the reaction Ni(tmeda)Cl2(g) + 1/5 (CH3)3CNH2(g) → Ni(s) + 4/5 tmeda(g) + 7/10 C2H4(g) + 3/5 HCN(g) + 2 HCl(g), tmeda: tetramethylethylenediamine by rev-vdW-DF2 (remark: this method missed its lab check, putting depositions too far uphill) => reaction energy from total electronic energies 2.55 eV, Gibbs free energy of reaction at 200 °C and 1 bar partial pressure of each gas -0.09 eV, Gibbs free energy of reaction at 300 °C and 1 bar partial pressure of each gas -0.55 eV, Gibbs free energy of reaction at 400 °C and 1 bar partial pressure of each gas -1.02 eV
reaction 2 Co(iPr-amd)2(g) + SiHCl3(g) + H2(g) → Co2Si(s) + 3 HiPr-amd(g) + CH3CH(CH3)NCCH2(g) + CH3CN(g) + 1/2 C2H4(g) + 3 HCl(g), HiPr-amd: N,N'-diisopropylacetamidine, iPr-amd: N,N'-diisopropylacetamidinate by RPBE//rev-vdW-DF2 (remark: this method missed its lab check, putting depositions too far uphill) => reaction energy from total electronic energies 0.29 eV, Gibbs free energy of reaction at 200 °C and 1 bar partial pressure of each gas -3.75 eV, Gibbs free energy of reaction at 300 °C and 1 bar partial pressure of each gas -4.54 eV, Gibbs free energy of reaction at 400 °C and 1 bar partial pressure of each gas -5.32 eV
reaction RuCp2(g) + 6 AlH3(N(CH3)3)(g) → RuAl6(s) + 6 N(CH3)3(g) + 5 C2H4(g) + 4 H2(g) by r2SCAN+rVV10//rev-vdW-DF2 (remark: this method missed its lab check, putting depositions too far uphill) => reaction energy from total electronic energies -2.43 eV, Gibbs free energy of reaction at 200 °C and 1 bar partial pressure of each gas -7.43 eV, Gibbs free energy of reaction at 300 °C and 1 bar partial pressure of each gas -8.53 eV, Gibbs free energy of reaction at 400 °C and 1 bar partial pressure of each gas -9.63 eV
reaction Co(Me-amd)2(g) + 7/4 SiH(CH3)3(g) → Co(s) + 7/4 Si(CH3)3(N(C(CH3)(NCH3))(CH3))(g) + 1/4 N2(g) + CH4(g), Me-amd: N,N'-dimethylacetamidinate by r2SCAN+rVV10//rev-vdW-DF2 (remark: this method missed its lab check, putting depositions too far uphill) => reaction energy from total electronic energies -2.85 eV, Gibbs free energy of reaction at 200 °C and 1 bar partial pressure of each gas -2.73 eV, Gibbs free energy of reaction at 300 °C and 1 bar partial pressure of each gas -2.73 eV, Gibbs free energy of reaction at 400 °C and 1 bar partial pressure of each gas -2.73 eV
reaction 1/2 [ScBr3]2(g) + 4 SiH4(g) → ScSi(s) + 3 SiH3Br(g) + 7/2 H2(g) by optB88-vdW//rev-vdW-DF2 (remark: this method missed its lab check, putting depositions too far uphill) => reaction energy from total electronic energies 1.46 eV, Gibbs free energy of reaction at 200 °C and 1 bar partial pressure of each gas 0.33 eV, Gibbs free energy of reaction at 300 °C and 1 bar partial pressure of each gas 0.11 eV, Gibbs free energy of reaction at 400 °C and 1 bar partial pressure of each gas -0.11 eV
reaction TiI4 (gas) + 4/3 (CH3)2NNH2 (gas) → TiN (solid) + 4/3 CH3NCH2 (gas) + 1/6 N2 (gas) + 4 HI (gas) by rev-vdW-DF2 (remark: this method missed its lab check, putting depositions too far uphill) => reaction energy from total electronic energies 1.41 eV, Gibbs free energy of reaction at 200 °C and 1 bar partial pressure of each gas -1.28 eV, Gibbs free energy of reaction at 300 °C and 1 bar partial pressure of each gas -1.71 eV, Gibbs free energy of reaction at 400 °C and 1 bar partial pressure of each gas -2.14 eV
reaction Pt(CH3)2(cod)(g) + 20 N2O(g) → Pt(s) + 10 CO2(g) + 9 H2(g) + 20 N2(g), cod: 1,5-cyclooctadiene by RPBE//rev-vdW-DF2 (remark: this method missed its lab check, putting depositions too far uphill) => reaction energy from total electronic energies -46.17 eV, Gibbs free energy of reaction at 200 °C and 1 bar partial pressure of each gas -60.58 eV, Gibbs free energy of reaction at 300 °C and 1 bar partial pressure of each gas -63.05 eV, Gibbs free energy of reaction at 400 °C and 1 bar partial pressure of each gas -65.59 eV
reaction WO2Cl2(g) + 1/2 CH3OH(g) → W(s) + 1/2 CO(g) + O2(g) + 2 HCl(g) by optB88-vdW//rev-vdW-DF2 (remark: this method missed its lab check, putting depositions too far uphill) => reaction energy from total electronic energies 6.66 eV, Gibbs free energy of reaction at 200 °C and 1 bar partial pressure of each gas 5.20 eV, Gibbs free energy of reaction at 300 °C and 1 bar partial pressure of each gas 4.94 eV, Gibbs free energy of reaction at 400 °C and 1 bar partial pressure of each gas 4.68 eV
reaction 3 Ni(Me-amd)2(g) + SiHCl3(g) → Ni3Si(s) + 6 CH3NCCH2(g) + 6 HCN(g) + 8 H2(g) + 3 HCl(g), Me-amd: N,N'-dimethylacetamidinate by rev-vdW-DF2 (remark: this method missed its lab check, putting depositions too far uphill) => reaction energy from total electronic energies 18.99 eV, Gibbs free energy of reaction at 200 °C and 1 bar partial pressure of each gas 2.94 eV, Gibbs free energy of reaction at 300 °C and 1 bar partial pressure of each gas 0.19 eV, Gibbs free energy of reaction at 400 °C and 1 bar partial pressure of each gas -2.59 eV
reaction Rh(cod)Cp(g) + 5/4 CH3OH(g) → Rh(s) + 13/8 cod(g) + 5/4 HCHO(g), cod: 1,5-cyclooctadiene by r2SCAN+rVV10//rev-vdW-DF2 (remark: this method missed its lab check, putting depositions too far uphill) => reaction energy from total electronic energies 1.02 eV, Gibbs free energy of reaction at 200 °C and 1 bar partial pressure of each gas 0.42 eV, Gibbs free energy of reaction at 300 °C and 1 bar partial pressure of each gas 0.31 eV, Gibbs free energy of reaction at 400 °C and 1 bar partial pressure of each gas 0.20 eV
the reaction Co(iPr-amd)2(g) + 2 SiH3CH3(g) → CoSi2(s) + 2 CH3CH(CH3)NCCH2(g) + 2 CH3CN(g) + 2 C2H4(g) + 7 H2(g), iPr-amd: N,N'-diisopropylacetamidinate by r2SCAN+rVV10//rev-vdW-DF2 (remark: this method missed its lab check, putting depositions too far uphill) => reaction energy from total electronic energies 7.97 eV, Gibbs free energy of reaction at 200 °C and 1 bar partial pressure of each gas -0.17 eV, Gibbs free energy of reaction at 300 °C and 1 bar partial pressure of each gas -1.58 eV, Gibbs free energy of reaction at 400 °C and 1 bar partial pressure of each gas -3.00 eV
reaction Zr(CH3O)(MeCp)2(CH3)(g) + 2 SiH4(g) → ZrSi2(s) + 2 cyclo[C(CH2)CHCHCHCH](g) + 1/2 C2H2(g) + CO(g) + 15/2 H2(g) by rev-vdW-DF2 (remark: this method missed its lab check, putting depositions too far uphill) => reaction energy from total electronic energies 7.06 eV, Gibbs free energy of reaction at 200 °C and 1 bar partial pressure of each gas 1.20 eV, Gibbs free energy of reaction at 300 °C and 1 bar partial pressure of each gas 0.19 eV, Gibbs free energy of reaction at 400 °C and 1 bar partial pressure of each gas -0.83 eV